DFT results

HSE run on Bi1 Na1 S2 (Cm) finished: energy measured from that of the R3m ordering with an unlike-pair fraction of 40% = 74.56 meV/atom
DFT-LDA run on Ge2 Se1 Te1 (Cm) (remark: doubtful: it includes the strain energy of another functional's geometry) finished: energy measured from that of the R3m ordering with an unlike-pair fraction of 40% = 10.65 meV/atom
r²SCAN run on Ba1 La2 N2 O2 Sr1 (R3m), 30% unlike-species pairs, R3m ordering finished: energy measured from that of the R3m ordering with an unlike-pair fraction of 40% = 52.64 meV/atom
PET-OMAD-S (machine-learned potential) run on Bi1 In1 Se2 (Cm) finished: energy measured from that of the R3m ordering with an unlike-pair fraction of 40% = -24.35 meV/atom
r²SCAN run on Ga2AlB2As5 (R3m), R3m order with 10% unlike pairs finished: energy measured from that of the R3m ordering with an unlike-pair fraction of 40% = 1.460 meV/atom